We ran r2SCAN+rVV10 on one CO2 molecule in amorphous TiSi2O6 network (at one cell's bottleneck, in a ring of 7 Si and 7 O atoms, centred 1.74 Å from the nearest atom of the undisturbed glass, closest contact C to O 2.56 Å) (remark: a learned potential made the glass; for the intact gas, which may also react with the glass) and found that its hop length is 4.2 Å, its Δr_max of the glass atoms (initial to final state of the jump) is 1.0 Å, its diffusion barrier of that individual hop from its less stable site, with coarser settings is 0.31 eV and its migration energy Em for that individual jump from its deeper side, computed with coarser settings is 1.27 eV.